[DFT-PBEsol] SrPbHfTiO6 (space group Pmmm, No. 47) (remark: doubtful: the cell and its end members may not have kept one structure): mixing energy relative to Sr2HfTiO6 and Pb2HfTiO6 in the P4/mmm structure = -0.750 meV atom⁻¹